DFT results

Y₂Ni₂Ge₃ [Cmcm] / r²SCAN / minimum Ni–Ge interatomic distance 2.44 angstrom / minimum Y–Ni interatomic distance 2.84 angstrom / minimum Y–Ge interatomic distance 2.92 angstrom
C13H13ClN2O [P-1] / r²SCAN+rVV10 / heat of formation -0.21 eV atom⁻¹
CaZn₃Ge₂ [C2/m] / r²SCAN / elastic modulus c11 139 GPa / elastic modulus c12 34.0 GPa / elastic modulus c13 35.1 GPa / elastic modulus c22 118 GPa / elastic modulus c23 45.1 GPa / elastic modulus c33 99.5 GPa
Sr2Cu4AuAs3 [P-4m2] / r²SCAN / bare Drude plasma energy 3.60 eV / minimum unscreened plasma energy over polarizations 1.68 eV / energy of the lowest plasmon mode 13.79 eV / absorptance averaged over the solar spectrum in the opaque limit 51 % / visible light transmittance of a 10 nm film 39 % / width of the hyperbolic region 0.17 eV
Sc₄Sb₂N [I4/mmm] / r²SCAN / interband imaginary permittivity ε″ at 0.5 eV 52 / interband imaginary permittivity ε″ at 0.75 eV 32 / interband imaginary permittivity ε″ at 1 eV 24 / interband imaginary permittivity ε″ at 1.25 eV 15 / interband imaginary permittivity ε″ at 1.5 eV 7.3 / interband imaginary permittivity ε″ at 2 eV 6.4
RbMgMoCl6 [P312] / r²SCAN+U+rVV10 / average Bader charge of Rb 0.89 e / average Bader charge of Mg 1.74 e / average Bader charge of Mo 1.76 e / average Bader charge of Cl -0.73 e
Mg₃CuSn [Pmma] / r²SCAN / Fermi-level DOS projected onto Cu 3d orbitals (per eV per Cu atom) 0.050 / Fermi-level DOS projected onto Sn 5s orbitals (per eV per Sn atom) 0.067 / Fermi-level DOS projected onto Sn 5p orbitals (per eV per Sn atom) 0.42
YBi₂IrO₈ [Cmmm] / r²SCAN / maximum spin moment within an atomic sphere 0.74 μB
Sc₂Rh₂Ga₃Al [Cm] / r²SCAN / Sc 3d orbital occupancy per atom 1.7 / occupied Sc 3d band center relative to the Fermi level -2.06 eV / Rh 4d orbital occupancy per atom 8.4 / occupied Rh 4d band center relative to the Fermi level -2.74 eV / Ga 4s orbital occupancy per atom 1.1 / occupied Ga 4s band center relative to the Fermi level -6.90 eV
CsCa₃Cu₄Cl₁₂ [R32] / r²SCAN+U+rVV10 / computed electronic band gap 0.00 eV
C₈H₈OS₂ [P2₁] / r²SCAN+rVV10 / hydrostatic pressure coefficient of the energy gap -121 meV/GPa / computed bandgap volume deformation potential αV 1.54 eV / computed volume deformation potential of the minimum direct band gap 0.70 eV / hydrostatic bulk modulus 12.7 GPa
Ca₂LaAl₆ [P6/mmm] / r²SCAN / volume 23.5 Å³/atom